{"formula": "the Al-terminated θ-CuAl2(110) / 4 atomic planes of W2N (fcc metal with ordered N in half of its octahedral holes)(001) / Al-terminated θ-CuAl2(110) junction", "case": "listed from the bottom up, matched at 5:6:5 surface cells, strained by up to 3.7%, each crystal's close-packed rows turned from the last one's by 16° then 16°", "xc": "r2SCAN meta-GGA", "remark": "an idealized interface; a lower structure may exist", "interlayer spacing (between the lower CuAl2 and the W2N) [Å]": 1.88, "shortest Al-N distance (between the lower CuAl2 and the W2N) [Å]": 2.06, "shortest Al-W distance (between the lower CuAl2 and the W2N) [Å]": 2.56, "shortest Cu-N distance (between the lower CuAl2 and the W2N) [Å]": 2.93, "shortest Cu-W distance (between the lower CuAl2 and the W2N) [Å]": 2.54}
{"formula": "sulfur at the coincidence-lattice interface of iridium (111) with the tantalum-terminated (0001) face of WC-type TaN", "case": "on the most loosely packed Ir site, 1.02 nm²/solute, 16:13 matched surface cells, rotated 13.9°, TaN strained by 2.7%/2.7%", "xc": "r2SCAN meta-GGA", "remark": "not checked against measurements; an idealized interface, with no sites tried inside the TaN", "segregation energy from a substitutional site in bulk Ir (negative if bound) [eV]": -0.96}
{"formula": "the transition state of the gas-phase reaction Si(CH3)3(OCH3) + Si(CH3)(OSiH3)3 → Si(CH3)4 + Si(OCH3)(OSiH3)3", "case": "singlet path; second reactant: a molecular model of a methyl; surface modeled: a low-k organosilicate", "xc": "ωB97X-D3(BJ)", "Si-O distance (breaking bond) [Å]": 1.97, "Si-O Mayer bond order (breaking bond)": 0.51, "Si-C distance (breaking bond) [Å]": 2.09, "Si-C Mayer bond order (breaking bond)": 0.61, "Si-C distance (forming bond) [Å]": 2.17, "Si-C Mayer bond order (forming bond)": 0.55}
{"formula": "the reaction MoH2Cp2* → MoHCp2* + H* on Si-terminated tetragonal MoSi2(112) precovered with 15.7 Si per nm²", "case": "1.65 nm² cell", "xc": "rev-vdW-DF2", "remark": "this method missed its lab check on clean surfaces' barriers; the barrier may be far too high, as the path may not begin at the reactant's lowest pose; the search may have missed a lower arrangement of the layer; the layer is metastable; the clean surface was searched harder than the layer; the clean surface's value is doubtful", "energy of the transition state less that on the clean surface, both relative to the gas [eV]": 0.39}
{"formula": "Ga(C2H4N4)(OH)(H2O)4²⁺ (aq)", "case": "octahedral, singlet, ligand bound by 1 ring N, protonated at ring N; ligand, in any protonation state: 3-amino-1,2,4-triazole", "xc": "ωB97M-V/SMD//B3LYP-D4 with no outer waters", "HOMO energy [eV]": -9.262, "LUMO energy (may be a diffuse state) [eV]": 0.304, "continuum solvation energy [kJ/mol]": -855.7, "dipole moment (about the center of mass) [D]": 5.90}
{"formula": "third intermediate in the aqueous cleavage of the Si-Si bond of SiH2F-SiH3 (a cluster model of silicon) by HF2⁻", "case": "3 further explicit waters, etchant at 1 mol/L, associative path; at this point: with the bond broken and a new group on the center", "xc": "B3LYP-D4/C-PCM", "Si-Si distance (bond to the leaving group) [Å]": 5.257}
{"formula": "Si4O5N2 in the amorphous state", "case": "reaction Si-O + NH3 → Si-NH2 + H-O of one molecule with one Si-O bond, one representative site, d(Si–O) = 1.61 Å, ∠Si–O–Si = 149°, attacked Si bound to 3 O + 1 N, leaving O to 2 Si", "xc": "r2SCAN+rVV10", "remark": "this method missed its lab check on reaction energies; a learned potential made the glass; other bonds change too", "free energy of reaction (each gas at 1 bar, 25 °C) [eV]": 2.25, "free energy of reaction (each gas at 1 bar, 400 °C) [eV]": 2.90, "free energy of reaction (each gas at 1 bar, 900 °C) [eV]": 3.72}
{"formula": "amorphous indium gallium zinc oxide with an atomic ratio of In:Ga:Zn = 1:3:2", "case": "O atom (bonded to 1 In, 1 Ga and 2 Zn; 3.34 Å from the defect) at an O vacancy (charge +2; the missing O was bonded to 2 In and 1 Zn; nearest metals In at 2.2 Å, In at 2.5 Å, Zn at 2.7 Å, Ga at 3.4 Å and Ga at 3.5 Å)", "xc": "r2SCAN meta-GGA", "remark": "not checked against measurements; a learned potential made the glass; includes a lasting rearrangement of the glass; without the cell's charged background, about 0.2 eV higher per unit of positive charge; with the core hole its sign may differ", "initial-state O 1s binding-energy shift (relative to its element's mean in the defect-free film) [eV]": 0.18, "initial-state O 1s binding-energy shift (relative to the same atom without the defect) [eV]": 0.04}
{"formula": "rearranged form of amorphous SiO2 with F, after adsorbing 1.4 HF per nm²", "case": "removal of one surface atom as SiF4(g), 1.45 nm² cell", "xc": "HSE06//r2SCAN+rVV10", "remark": "not checked against measurements; a rebuilt layer, which a real surface needn't reach; an upper bound; one patch of a glass that a learned potential made", "removal energy (at the easiest site found, with any ligands taken from the surface) [eV]": 1.85}
{"formula": "perovskite-type BaTiO3 in which magnesium replaces 1 of the barium atoms in 8 formula units", "case": "fully relaxed, space group P4mm", "xc": "DFT (PBEsol)", "remark": "not checked against measurements", "computed band gap [eV]": 1.8}
{"formula": "perovskite compound BiScO3", "case": "relaxed to zero stress, R3c symmetry, referred to the pseudocubic cell with a ≤ b ≤ c", "xc": "DFT-LDA", "remark": "the same calculation in PBEsol on the r2SCAN+rVV10 structure missed its lab check", "optical permittivity along a": 6.24, "optical permittivity along b": 6.24, "optical permittivity along c": 6.24}
{"formula": "Hf/C co-substituted B1-AlN (Hf on 8.33% of cation sites, C on 8.33% of anion sites)", "case": "fully relaxed Al44Hf4C4N44 supercell, one special quasi-random structure", "xc": "r2SCAN+rVV10", "remark": "not checked against measurements", "lattice constant a [Å]": 4.114}
{"formula": "the reaction RuO(OH)* → RuO2* + H* on Ru(0001)", "xc": "r2SCAN+rVV10//rev-vdW-DF2", "remark": "this method puts whole depositions too far uphill", "reaction energy (each species adsorbed separately) [eV]": -0.06}
{"formula": "gas-phase ion-pair formation e⁻ + HfH(vinyl)3 → HfH(vinyl)2⁺ + C2H3⁻ + e⁻", "xc": "CCSD(T)//ωB97X-D3(BJ)", "remark": "not checked against measurements", "thermochemical threshold energy at 0 K [eV]": 9.30}
{"formula": "gas-phase dissociative electron attachment e⁻ + ZnMe2(PH3) → ZnMe(PH3)⁻ (as loosely held pieces) + CH3", "xc": "ωB97M-V//ωB97X-D3(BJ)", "remark": "not checked against measurements", "thermochemical threshold energy at 0 K [eV]": 2.29}
{"formula": "gas-phase dissociative electron attachment e⁻ + Ru(allyl)Cl(CO)3 → RuCl(CO)3⁻ + allyl", "xc": "r2SCAN-D4//ωB97X-D3(BJ)", "remark": "not checked against measurements", "thermochemical threshold energy at 0 K [eV]": -0.52}
{"formula": "gas-phase formation of MoO(NH2NH)Cl3 and HCl from MoOCl4 and N2H4 by protonolysis", "xc": "ωB97X-D3(BJ)", "reaction entropy at 298 K and 1 bar [J/(mol K)]": -24.4, "zero-point contribution to the reaction enthalpy [kJ/mol]": -7.5}
{"formula": "isolated Li⁰–Te⁰ atom pair", "case": "lowest state identified, spin-unrestricted SCF", "xc": "scalar-relativistic r2SCAN", "expectation value of S² (0.35 Å apart)": 0.75, "expectation value of S² (0.4 Å apart)": 0.75, "expectation value of S² (0.45 Å apart)": 0.75, "expectation value of S² (0.5 Å apart)": 0.75, "expectation value of S² (0.6 Å apart)": 0.76, "expectation value of S² (0.7 Å apart)": 0.76}
{"formula": "isolated In⁰–Sn⁰ atom pair", "case": "lowest-energy electronic solution found, vs. two non-interacting atoms", "xc": "scalar-relativistic LDA", "remark": "not checked against measurements", "interaction energy (0.35 Å apart) [eV]": 9144.1, "interaction energy (0.4 Å apart) [eV]": 6345.2, "interaction energy (0.45 Å apart) [eV]": 4607.7, "interaction energy (0.5 Å apart) [eV]": 3430.5, "interaction energy (0.6 Å apart) [eV]": 1947.1, "interaction energy (0.7 Å apart) [eV]": 1123.7}
{"formula": "indium arsenide", "case": "point defect Fe_{In}, neutral charge state, spin magnetic moment 5 μB", "xc": "DFT (PBEsol)", "remark": "the host's gap nearly or wholly closes in this functional", "on-site force constant of Fe (in any direction) [eV/Å²]": 8.2}
{"formula": "zinc oxide", "case": "N_{O}-Ga_{Zn} complex, charge 0, atom: N with 1 Ga at 1.84 Å and 3 Zn at 1.94 to 1.95 Å, part of the defect", "xc": "HSE06 ΔSCF on r2SCAN geometries", "remark": "such values missed their lab check", "core-level N 1s binding-energy shift (relative to N on O's site at charge -1) [eV]": 1.11}
{"formula": "isolated Ca⁰–Tl⁰ atom pair", "case": "lowest-energy electronic solution found, vs. two non-interacting atoms", "xc": "scalar-relativistic CCSD(T)", "remark": "not checked against measurements", "interaction energy (0.4 Å apart) [eV]": 4297.1, "interaction energy (0.45 Å apart) [eV]": 3044.8, "interaction energy (0.5 Å apart) [eV]": 2221.2, "interaction energy (0.6 Å apart) [eV]": 1262.3, "interaction energy (0.7 Å apart) [eV]": 739.6, "interaction energy (0.8 Å apart) [eV]": 446.9}
{"formula": "alpha-gallium oxide", "case": "point defect H_{i}, q = +1, defect density 1×10²⁰ cm⁻³, RTA at 300 K, without phonon-carrier scattering", "xc": "PBEsol (partly with r2SCAN force constants) + T-matrix and Boltzmann transport", "remark": "the same calculation in r2SCAN missed its lab check on dopants that give free carriers; the defect's scattering is probably a little low", "phonon frequency (below which 50% of the heat is carried) [THz]": 2.4, "phonon mean free path (below which 50% of the heat is carried) [nm]": 63}
{"formula": "low-density amorphous InGaZnO4 (5.24 g/cm³)", "case": "In atom (neighbours O at 2.07, 2.11, 2.22, 2.22 and 2.29 Å; nearest metal Ga at 2.79 Å; 5.17 Å from the defect) at an O vacancy (charge +1; the missing O was bonded to 1 In, 1 Ga and 1 Zn; nearest metals Ga at 1.6 Å, Zn at 2.4 Å, In at 3.3 Å, Zn at 3.3 Å and Zn at 3.4 Å)", "xc": "LAK on r2SCAN geometries", "remark": "a learned potential made the glass; this form is never the stable one in HSE06", "net s spin on the atom (in its PAW sphere) [electrons]": 0.002, "net p spin on the atom (in its PAW sphere) [electrons]": 0.001, "net d spin on the atom (in its PAW sphere) [electrons]": 0.000}